First-principles data

1. 4H-CSi (P63mc, #186), Mg–P defect pair (Mg(Si)–P(C)), 4H polytype, charge +2, spin 3/2, on the quasi-cubic site of C and the quasi-cubic site of Si, about C3v symmetry, nucleus: Si with 4 C at 1.85 to 1.93 Å, 1.89 Å from the atom with the most spin, mean of 3 alike: PBEsol on HSE06 geometries net spin within the atom's Voronoi cell 0.017 electrons
2. m-HfO2, W–vacancy defect pair (W(Hf)–v(Hf)), charge -1, spin 1/2, about C1 symmetry, nucleus: Hf with 7 O at 2.05 to 2.21 Å, 2.11 Å from the atom with the most spin: PBEsol on HSE06 geometries (remark: this charge is never the stable one) net spin within the atom's Voronoi cell -0.014 electrons